Simulation summary

| compound | system | theory | remark | number of contacts per unit area between film O and electrode Ti atoms [per nm²] | d_min(O_film–Ti_electrode) [Å] | average O–Ti contact length (O in the film, Ti in the electrode) [Å] | number of contacts per unit area between film Zr and electrode Ti atoms [per nm²] | d_min(Zr_film–Ti_electrode) [Å] | average Zr–Ti contact length (Zr in the film, Ti in the electrode) [Å] |
|---|---|---|---|---|---|---|---|---|---|
| MFM capacitor at V = 0 (film: Pca21 Hf0.5Zr0.5O2 (001), both electrodes: TiN (111) with Ti termination) | 8 cation planes thick, ordered alloy, rock-salt TiN strained to fit the film, abrupt single-domain model, polarization counted from cubic fluorite, with La in place of all the outermost cations and 1/2 O removed for each outermost cation at its top interface, polarized toward the top interface, at the interface that the polarization points away from | r2SCAN+rVV10 | not checked against measurements | 22.7 | 2.07 | 2.16 | 13.9 | 2.91 | 3.47 |
| MFM capacitor at V = 0 (film: Pca21 ZrO2 (001), both electrodes: TiN (111) with Ti termination) | 8 cation planes thick, rock-salt TiN strained to fit the film, abrupt single-domain model, polarization counted from cubic fluorite, with 1/2 N added for each outermost cation at its top interface, polarized toward the top interface, at the interface that the polarization points away from | r2SCAN+rVV10 | not checked against measurements | 22.5 | 2.08 | 2.15 | 25.0 | 2.90 | 3.43 |